Computed values

Formula, Symmetry, System, Theory, Work function φ [eV]
(1 3 1) monoclinic Hf3ScS6 surface, "C2/m, #12", -, PBEsol, 3.96
(10-12) hexagonal SnY3N2 surface, "P63/mmc, #194", -, r2SCAN+rVV10, 3.13
Li2Sr2Ni15, R-3m, (10-11) surface, r2SCAN, 3.35
CaPtIn2, Cmcm, (010) surface, r2SCAN, 3.03
(1 0 3) orthorhombic CuIr2Tm2 surface, "Immm, #71", -, r2SCAN, 3.65
Sc2Mn3Ir, C2/m, (20-1) surface, r2SCAN, 3.09
(1 1 0) cubic AlCuCa2 surface, "Fm-3m, #225", -, r2SCAN+rVV10, 3.01
Mn5Ir, Cmmm, (151) surface, r2SCAN, 4.41
(1 3 1) monoclinic Nb5TiC6 surface, "C2/m, #12", -, r2SCAN, 3.61
La3Pt2Si3, Cmcm, (130) surface, r2SCAN, 3.26
(1 0 2) tetragonal Ga2TlSc5 surface, "I4/mcm, #140", -, r2SCAN+rVV10, 3.90
(1 0 3) monoclinic Zr3Sc2N4 surface, "C2/m, #12", -, r2SCAN, 2.68
(0 0 1) monoclinic HfTe3 surface, "P21/m, #11", -, optB86b-vdW, 5.03
(20-21) hexagonal Os3Re surface, "P63/mmc, #194", -, r2SCAN, 5.21
(1 1 1) cubic RhOsSc2 surface, "Fm-3m, #225", -, r2SCAN, 3.74
Fe6SiB2, Immm, (112) surface, r2SCAN, 4.52
(3 1 0) cubic CrV surface, "Pm-3m, #221", -, r2SCAN, 3.71
(1 0 2) tetragonal AlCdZr2 surface, "P4/mmm, #123", -, r2SCAN, 4.13
NdRh2P2, P4/nmm, (100) surface, r2SCAN, 4.01
Mn3Pt5, Cmmm, (110) surface, r2SCAN, 4.37
(2 0 1) tetragonal CaB4 surface, "P4/mbm, #127", -, r2SCAN, 3.09
(2 1 0) orthorhombic CoTaSi surface, "Pnma, #62", no spin, r2SCAN, 4.66
TiNbTc2, Fm-3m, (331) surface, r2SCAN, 4.15
(10-10) hexagonal NiZr5Sb3 surface, "P63/mcm, #193", no spin, PBEsol, 4.14